gaseous Ni(O2CH)2 (name: bis(formato)nickel) was studied in binary-encounter-Bethe (BEB) theory on G0W0 levels//ωB97X-D3(BJ) (remark: not checked against measurements; a ground state's spin is unsure), where its electron-impact ionisation rate coefficient for Maxwellian electrons at kT = 2 eV equals 1.3e-16 m³/s, its electron-impact ionisation rate coefficient for Maxwellian electrons at kT = 3 eV equals 1.4e-15 m³/s, its electron-impact ionisation rate coefficient for Maxwellian electrons at kT = 5 eV equals 1.1e-14 m³/s and its electron-impact ionisation rate coefficient for Maxwellian electrons at kT = 10 eV equals 6.8e-14 m³/s.